DFT results

compound & functional & energy from the start [eV] \\
\hline
Si: silicon with 1 C, 1 N and 2 H added, and 1 Si removed, in charge state −1, structure b31385 & PBEsol & -0.08 \\
HfO2: polar orthorhombic HfO2 with 1 O, 1 Y and 2 H added, and 1 Hf removed, in charge state +1, structure d3e246 & PBEsol & -0.23 \\
Al2O3: α-Al2O3 with 1 C and 1 H added, and 1 Al and 2 O removed, in charge state +2, structure 7e2789 & PBEsol & -0.51 \\
GaN: GaN with 3 F added and 1 Ga removed, in charge state +1, structure ad4c2d & r2SCAN meta-GGA & 0.30 \\
InP: the InP(110) surface with 2 O and 2 H added, and 3 In removed, structure efe64e & PBEsol & -2.07 \\
ZrO2: monoclinic ZrO2 with 1 C and 2 Si added, and 2 Zr removed, structure 9ebf9d & PBEsol & -0.37 \\
configuration 059825 of the defect formed by adding 2 N and 1 O to α-quartz SiO2 & PBEsol & -1.36 \\